Crystal  Symmetry  System  Theory  Remark  Result
double perovskite TaLa2LiO6  -  -  DFT (PBEsol)  without LO-TO splitting  maximum zone-center phonon frequency (no LO-TO splitting) 725 cm⁻¹
PtNiTe4  P2/m  -  HSE06+D3(BJ)  -  minimum optical phonon frequency ω_min at the Γ point (imaginary modes negative) 70.07 cm⁻¹
Cr2MnSe4  No. 2  -3% (001) biaxial strain  DFT (r2SCAN)  -  highest zone-center phonon frequency of the computed cell 301.6 cm⁻¹; maximum spin magnetic moment on a single atom 4.373 μB
PbCdBr2I2  C2/m  -  vdW-DF3-opt2  -  formation energy per atom -1.01 eV atom⁻¹
Cu2Pt3Ba  No. 191  -  rev-vdW-DF2  doubtful: it includes the strain energy of another functional's geometry  formation energy per atom -0.51 eV atom⁻¹
Ru6GeSi2  No. 189  using the Pd6GeSi2 cell parameters  hybrid DFT (HSE06)  -  calculated band gap 0.00 eV
GaInHf4  No. 12  -  AM05  doubtful: it includes the strain energy of another functional's geometry  formation energy per atom -0.26 eV atom⁻¹
Au2Cs3Br  No. 71  at 3 gigapascals  DFT (r2SCAN)  -  calculated band gap 2.17 eV
La2AuGe  Fm-3m  -  DFT (PBEsol)  -  minimum optical phonon frequency ω_min at the Γ point (imaginary modes negative) 44.42 cm⁻¹
AlPt5Hf  No. 123  -  SevenNet-0 (machine-learned potential)  -  minimum optical phonon frequency ω_min at the Γ point (imaginary modes negative) 65.06 cm⁻¹
Bi2Ca3  No. 148  -  HISS+SOC  doubtful: the gap is so narrow that the bands may be crossed or inverted  calculated band gap 0.11 eV
Pd2Mg5Sr  No. 71  -  hybrid DFT (HSE06)  -  N(E) within ~0.4 eV of EF 0.412 states/eV per atom
PtPd2Ta  No. 123  -  hybrid DFT (HSE06)  without LO-TO splitting  maximum zone-center phonon frequency (no LO-TO splitting) 205 cm⁻¹
MoAs2  Pa-3  -  DFT-LDA  doubtful: it includes the strain energy of another functional's geometry  formation energy per atom 0.45 eV atom⁻¹
Zr3S2Se2Te2  No. 156  -  BEEF-vdW  -  atomic volume 28.5 Å³/atom
Al2GaZr  No. 139  -  hybrid DFT (HSE06)  -  formation energy per atom -0.56 eV atom⁻¹
In2GaAl2P5  I-4m2  -  PET-OMAD-S (machine-learned potential)  without LO-TO splitting  maximum zone-center phonon frequency (no LO-TO splitting) 435 cm⁻¹
Ga3Al2BP6  No. 25  -  r2SCAN+D4  doubtful: it includes the strain energy of another functional's geometry  formation energy per atom -0.46 eV atom⁻¹
MoS2  No. 136  -  DFT (r2SCAN)  -  N(E) within ~0.2 eV of EF 0.604 states/eV per atom
NaAgSe  F-43m  -  DFT (r2SCAN)  -  atomic volume 22.9 Å³/atom
GaNiTi4C2  No. 187  -  hybrid DFT (HSE06)  -  minimum optical phonon frequency ω_min at the Γ point (imaginary modes negative) 88.28 cm⁻¹
Ti3Zr3Te4  No. 38  uniaxial strain ε = +1% along [100]  r2SCAN+D3(BJ)  -  atomic volume 23.8 Å³/atom
Pt6MgSi  No. 123  -  DFT (PBEsol)  without LO-TO splitting  maximum zone-center phonon frequency (no LO-TO splitting) 302 cm⁻¹
In2Ag2SeS3  No. 5  -  DFT (PBEsol)  -  transverse wave speed cT in a polycrystalline solid 1.734 km s⁻¹; ΘD (elastic) 200.3 K
Au4Rb4SeS3  No. 44  -  DFT (r2SCAN)  doubtful: two programs disagree under PBEsol  average distance from S to its 2 nearest neighbors 2.320 Å
D022 Pd3Nb  No. 139  -  revTPSS  -  N(E) within ~0.2 eV of EF 0.467 states/eV per atom; average Fermi velocity 4.553 10⁵ m/s
Hf4CO3  No. 123  -  hybrid DFT (HSE06)  -  N(E) within ~0.2 eV of EF 0.351 states/eV per atom
SnCd2SiAsSb3  No. 1  -  hybrid DFT (HSE06)  -  calculated band gap 0.53 eV
CuAuCs4As2  No. 12  uniaxial strain ε = -1.5% along [100]  DFT-LDA  -  calculated band gap 0.86 eV
RhNa2CsCl6  No. 148  at 6 gigapascals  DFT (r2SCAN)  without LO-TO splitting  maximum zone-center phonon frequency (no LO-TO splitting) 346 cm⁻¹
MgK2GeS4  No. 121  -  hybrid DFT (HSE06)  doubtful  hole effective mass (harmonic mean over directions) 0.998 mₑ
ZnHg2Cd2Se5  No. 160  -1.2% (10-10) biaxial strain  DFT (PBEsol)  -  minimum optical phonon frequency ω_min at the Γ point (imaginary modes negative) 17.94 cm⁻¹